Simulation summary

Compound  Symmetry  System  Theory  Remark  Result
MgO  No. 225  H-Na pair (H_i–Na_Mg), charge -1, spin 1/2, about C3v symmetry, nucleus: Mg with 6 O at 2.05 to 2.11 Å, 3.55 Å from the atom with the most spin, mean of 3 alike  DD-PBE0 on HSE06 geometries  this charge is never the stable one  ²⁵Mg nuclear quadrupole coupling constant -2.66 MHz; atomic spin population (Voronoi partitioning) 0.002 electrons
diamond cubic Si  Fd-3m  S on Si's site next to Te on Si's site, charge +1, spin 1/2, about Cs symmetry, nucleus: Si with 4 Si at 2.35 to 2.37 Å, 5.87 Å from the atom with the most spin, mean of 2 alike  HSE06  probably depends on the cell's size; sensitive to the k-mesh  atomic spin population (Voronoi partitioning) 0.009 electrons; s-orbital spin population in the atom's PAW sphere 0.002 electrons; PAW-sphere p spin population of the atom 0.001 electrons
α-cristobalite SiO2(101) slab with single (Q3) silanols at a coverage of 4.9 nm⁻²  -  C atom (in C5H5O3Ru; bonded to H, O and 2 C; one of 2 alike) of the adsorbed product of the step O-Ru(C5H5)* + O3 → O-Ru(C5H5O3)* (earlier: RuCp2 binds at O-H and loses Cp as CpH), coverage 0.61 per nm²  HSE06 ΔSCF on r2SCAN+rVV10 geometries  its lab check passed, but had no case like this; the product may have lower forms  C 1s core ionization energy (relative to the vacuum level of the surface with no adsorbate, calibrated using one experimental peak) 292.21 eV
surface reaction Rh(CH2CHCH2)(CO)2(ads) → Rh(CH2CHCH2)(CO)(ads) + CO(ads) on NH-covered Rh(111) (6.0 NH per nm²)  -  1.01 nm² cell  rev-vdW-DF2  this method missed its lab check on clean surfaces' barriers; the layer rearranges into a higher form than its reference, and a lower one may exist  barrier height from the adsorbed reactant to the transition state 0.14 eV; apparent activation energy relative to the gas-phase reactant -2.24 eV; ΔΔE_TS (covered − clean, each vs. gas phase) 0.77 eV
single Na adatom on the Al(100) surface  -  -  RPBE  the same calculation in r2SCAN+rVV10 missed its lab check on metal adatoms  ΔE_ads from the free atom (negative = exothermic) -1.536 eV
Au  No. 225  Cd substitutional (Cd_Au)  r²SCAN  not checked against measurements  E_sol(Cd) vs. bulk Cd -0.59 eV
wurtzite ZnO  P63mc  Cu on Zn's site next to S on O's site, charge 0, spin 1/2, about Cs symmetry, nucleus: Cu with 3 O at 1.91 to 2.12 Å and 1 S at 2.22 Å, part of the defect and with the most spin  HSE06  not checked against measurements  nuclear quadrupole coupling constant e²qQ/h of ⁶³Cu 119 MHz; asymmetry parameter η 0.00
reaction Si2Cl6* → SiCl2SiCl3* + Cl* on Si-terminated C54-TiSi2(111) precovered with 3.3 (Cp) per nm²  -  1.82 nm² cell  harmonic transition-state theory on RPBE//rev-vdW-DF2  the barrier may be too high, as the path starts above the reactants' lowest state; the barrier may be too low, as DFT didn't follow the whole path; may be too fast, as any rise to the separated fragments isn't counted  log₁₀ of the reaction probability per gas-surface collision at 300 °C, without blocking by the layer -26.8
amorphous Ga-Zn-O with Ga:Zn = 5:1  -  O atom (neighbours Ga at 1.83 Å (which has 5 O), Ga at 1.84 Å (4 O), Zn at 2.11 Å (5 O)), defect-free, quenched sample 3, 1 eV broadening, energy scale calibrated to ZnO's measured peak  r2SCAN with a full core hole  not checked against measurements; a learned potential made the glass  X-ray absorption cross section at the single peak of the oxygen K edge 1.15 Mb
monoclinic HfO2  -  N-Ta pair (N_i–Ta_Hf), charge -3, spin 1/2, about C1 symmetry, nucleus: Ta with 6 O at 1.98 to 2.33 Å and 1 N at 2.10 Å, part of the defect and with the most spin  HSE06  transition-metal guests' couplings missed their lab check; much of the isotropic part may be the PAW potential's error; the PAW potential made test molecules' isotropic parts too large; the orbital term is left out, and may be large; the isotropic part lacks core polarization; in a test radical the isotropic part was over 25% off the all-electron value  isotropic hyperfine coupling constant of ¹⁸¹Ta -330 MHz
calcium and germanium co-doped GaN, rocksalt phase, at 12.5% and 12.5% of the cation sites, respectively  -  stress-free, one quasi-random Ga36Ca6Ge6N48 cell  r2SCAN+rVV10  this method missed its lab check  energy difference from the wurtzite phase, E − E_wurtzite 644.9 meV per formula unit
amorphous In-Ga-Zn oxide (In:Ga:Zn = 4:1:1)  -  In atom (bonded to 6 O at 2.10 to 2.44 Å), defect-free, quenched sample 6  r²SCAN  such values missed their lab check, which had only other elements; a learned potential made the glass  ¹¹⁵In C_Q -121 MHz; electric field gradient asymmetry parameter 0.49